First-principles data

1. Co2CaAs2 [I4/mmm]: PET-OMat-S (machine-learned potential) formation enthalpy -0.60 eV atom⁻¹
2. CuAl2 (copper dialuminide) [Cmmm], (010) surface, 5.8 Å film: GGA-PBEsol average nearest-neighbour interatomic distance 2.629 Å, distance between the top and bottom atomic planes of the slab 4.237 Å, separation of the closest pair of atoms 2.565 Å
3. WMo [Cmmm], (010) surface, 6.7 Å film: GGA-PBE work function φ 4.77 eV
4. MoWS4, sheet: Stillinger-Weber (force field) (remark: doubtful: the cell and its end members may not have kept one structure) mixing energy relative to isostructural WS2 and MoS2 sheets 0.068 meV per atom